Computed values

| crystal | case | functional | remark | vertical +1 → 0 transition level above the valence band maximum of monolayer WS₂ [eV] | lattice relaxation energy following the vertical +1 → 0 transition [eV] | total mass-weighted displacement, +1/0 [amu^½ Å] |
|---|---|---|---|---|---|---|
| S substituting for O near the interface of amorphous HfO₂ on single-layer WS₂ | 3.0 Å from interface 1 in a-HfO₂, coordinated by 3 Hf | HSE06+D3(BJ) | one site in one model; one charge is only metastable; includes a wider rearrangement of the stack; this method missed its lab check; includes rebonding | 1.45 | 1.67 | 21.3 |